Simulation summary

According to DFT-HSE06, chlorine on the oxygen site paired with gallium on the aluminum site (ClO–GaAl) in alpha-Al$_{2}$O$_{3}$ (charge +2, spin 1/2, about C1 symmetry, nucleus: O with 3 Al at 1.87 to 2.04 Å and 1 Ga at 2.11 Å, 2.64 Å from the atom with the most spin) has a smallest-magnitude principal value of the ¹⁷O hyperfine tensor of 1.06 MHz, an oxygen-17 hyperfine interaction tensor eigenvalue with the middle absolute value of 1.13 MHz, a ¹⁷O A-tensor eigenvalue of largest magnitude of -13.8 MHz and a core contribution to the ¹⁷O Fermi contact term of 3.88 MHz.
According to DFT-HSE06, titanium on the hafnium site paired with zirconium on the hafnium site (TiHf–ZrHf) in polar orthorhombic HfO$_{2}$ (Pca2$_{1}$) (charge -1, spin 1/2, about C1 symmetry, nucleus: O with 1 Ti at 2.03 Å, 1 Hf at 2.11 Å and 1 Zr at 2.11 Å, 2.03 Å from the atom with the most spin) (remark: the electron may be partly the host's own) has a smallest-magnitude principal value of the ¹⁷O hyperfine tensor of 0.54 MHz, an oxygen-17 hyperfine interaction tensor eigenvalue with the middle absolute value of 5.11 MHz, a ¹⁷O A-tensor eigenvalue of largest magnitude of 5.79 MHz and a core contribution to the ¹⁷O Fermi contact term of -0.28 MHz.